{"formula": "bare Ta(110)", "case": "adsorbed product of the step SiH2Cl2 → SiH2Cl* + Cl*, coverage 0.81 per nm²", "xc": "r2SCAN on r2SCAN+rVV10 geometries", "remark": "the product may have lower forms", "work function of the adsorbate-covered surface [eV]": 4.87}
{"formula": "clean NiSi(010) surface (indexed in Pnma with b as the shortest axis)", "case": "intact adsorbed SiH2(NHtBu)2, areal coverage of 0.44 per square nanometer", "xc": "r2SCAN on r2SCAN+rVV10 geometries", "remark": "the thin slab distorts; the surface is metastable, as it has a lower form", "work function of the adsorbate-covered surface [eV]": 3.90}
{"formula": "Ru(0001), with a full layer of H in fcc hollows", "case": "intact adsorbed CF, coverage 0.99 per nm²", "xc": "r2SCAN on r2SCAN+rVV10 geometries", "remark": "at best metastable, as a reacted form is lower; a bond of the surface opens", "work function of the adsorbate-covered surface [eV]": 5.09}
{"formula": "bare TiN(100)", "case": "intact adsorbed MgCp2, coverage 0.86 per nm²", "xc": "r2SCAN on r2SCAN+rVV10 geometries", "remark": "partly dissociated, with a bond stretched by over 18%", "work function of the adsorbate-covered surface [eV]": 3.00}
{"formula": "clean (111) surface of rhodium", "case": "adsorbed product of the step TaCl5 → TaCl4* + Cl*, areal coverage of 1.01 per square nanometer", "xc": "r2SCAN on r2SCAN+rVV10 geometries", "remark": "the product may have lower forms", "work function of the adsorbate-covered surface [eV]": 5.20}
{"formula": "clean (111) surface of iridium", "case": "adsorbed product of the step SiH3* → SiH2* + H* (earlier: SiH4 dissociates at its bond to H), areal coverage of 0.98 per square nanometer", "xc": "r2SCAN on r2SCAN+rVV10 geometries", "remark": "one H had left the Si atom beforehand, which the equation doesn't show; the product may have lower forms", "work function of the adsorbate-covered surface [eV]": 5.05}
{"formula": "clean (111) surface of platinum", "case": "intact adsorbed iPrOH, areal coverage of 0.94 per square nanometer", "xc": "r2SCAN on r2SCAN+rVV10 geometries", "work function of the adsorbate-covered surface [eV]": 4.81}